Computed values

PBE predicts that the (110) facet of tetragonal TiCoCuAl intermetallic in P4mm (d<sub>slab</sub> = 6.0 Å) (remark: doubtful: it includes the strain energy of another functional's geometry) has a surface energy of 1.6 J m⁻².
MACE-MPA-0 (machine-learned potential) predicts that the (11-20) facet of rhombohedral scandium indium nitride ScInN<sub>2</sub> in R-3m (d<sub>slab</sub> = 8.1 Å) has a surface energy of 1.7 J m⁻².
PBE predicts that the (10-10) surface of VMoN2 in P-3m1 (9.7 Å film) has a surface energy of 2.0 J m⁻².
SevenNet-0 (machine-learned potential) predicts that the (010) facet of orthorhombic InGaS<sub>2</sub>Te in Imm2 (d<sub>slab</sub> = 11.2 Å) (remark: doubtful: the cell's symmetry or starting geometry may have kept it from a lower structure) has a surface energy of 0.4 J m⁻².
PET-OMat-S (machine-learned potential) gives the (001) facet of orthorhombic ZnBi intermetallic in Pbca (d<sub>slab</sub> = 8.2 Å) a surface energy of 0.1 J m⁻².
PET-OMat-S (machine-learned potential) predicts that the (001) facet of cubic indium antimonide in Pa-3 (d<sub>slab</sub> = 4.0 Å) has a surface energy of 0.2 J m⁻².
r2SCAN gives the (110) surface of tetragonal zircon BiVO4 in I41/amd (7.7 Å film) a surface energy of 0.6 J m⁻².
PET-OMAD-S (machine-learned potential) predicts that the (010) surface of TiPdSi2 in Pmc21 (4.8 Å film) has a surface energy of 1.5 J m⁻².